DFT results

Calculations on CuFeSc₂O₅ (P-6m2, #187) with r2SCAN+U yield a volume of 12.0 Å³ per atom.
With r2SCAN, we obtain for the (20-1) surface of TaSbAs (C2/m) a surface energy of 0.58 J/m².
Calculations on Y2ZnNiSe5 (Cm) with r2SCAN+rVV10 yield a density of 5.12 g/cm³, an energy above competing phases of 65 meV/atom, a cohesive energy of 4.62 eV/atom and a states at Fermi level of 0.06 per eV per atom.
With r2SCAN, we obtain for Ag₂OF (P2/m, #10) a volume of 14.2 Å³ per atom.
With r2SCAN, we obtain for In₃O₅ (P3, #143) an energy of formation of -1.63 eV per atom.
With r2SCAN, we obtain for TiTaNb₄Mn₉Sn₅ (I-4, #82) a net moment of 1.27 μB per atom.
Calculations on Cu₂ZnMn(AsO₄)₂ (P-1, #2) with r2SCAN+U yield an energy of formation of -1.39 eV per atom.
With r2SCAN+DMFT at 600 K with a fixed double counting, we obtain for VMo₂MnB₈ (R3m, #160) (double counting: fixed, bands: r2scan, kelvin: 600) a magnetic ions' share of the states at the poorer edge of the gap by DMFT, taken as 0 if there is no gap or a wide band sets it of 0.00 %.